At the vdW-DF2 level, tetragonal TiNbGe (#139) shows a mean density of states in a window of roughly ±0.2 eV centred on E_F of 0.673 states/eV per atom.
At the HSE level, ZrTaGaC (P-3m1) shows a mean density of states in a window of roughly ±0.2 eV centred on E_F of 0.238 states/eV per atom.
According to rVV10, hexagonal SnNbS2Se2 (#187) (at 0.5 gigapascals) has a mean density of states in a window of roughly ±0.2 eV centred on E_F of 0.633 states/eV per atom.
According to GGA-PBEsol, tetragonal CuPtHfSi2 (#119) has a mean density of states in a window of roughly ±0.2 eV centred on E_F of 0.245 states/eV per atom, a Hill-averaged shear modulus G_H of 69.26 GPa, a polycrystalline Young's modulus (Hill) of 184.7 GPa, an elastic constant C11 of 235.6 GPa, an elastic constant C12 of 146.1 GPa and an elastic constant C13 of 152.0 GPa.